| Compound | Space group | Theory | Formation energy [eV/atom] |
|---|---|---|---|
| NiRh<sub>4</sub>Ga<sub>3</sub> | #47 | r2SCAN | -0.58 |
| Tl<sub>4</sub>CdPu<sub>3</sub>O<sub>12</sub> | #229 | r2SCAN+U | -1.96 |
| Sr<sub>5</sub>Pd<sub>2</sub>Ag | #140 | r2SCAN | -0.41 |
| Y<sub>2</sub>RhZn | #11 | r2SCAN | -0.64 |
| KCoMoCl<sub>6</sub> | #5 | r2SCAN+U+rVV10 | -1.44 |
| PuO<sub>2</sub>Cl<sub>2</sub> | #62 | r2SCAN+U | -2.14 |
| (SOF<sub>3</sub>)(AsF<sub>6</sub>) | #62 | r2SCAN+rVV10 | -2.02 |
| TlAg<sub>2</sub>PO<sub>4</sub> | #23 | r2SCAN | -1.39 |
| C<sub>28</sub>H<sub>26</sub>N<sub>4</sub>O<sub>10</sub>S<sub>2</sub> | #2 | r2SCAN+rVV10 | -0.32 |
| Cs2KYBr6 | P2_1/c | r2SCAN+rVV10 | -2.13 |
| C<sub>12</sub>H<sub>12</sub>N<sub>4</sub>O<sub>4</sub>Zn | #2 | r2SCAN+rVV10 | -0.14 |
| Ca3Ni3Zn | Cmcm | r2SCAN | -0.17 |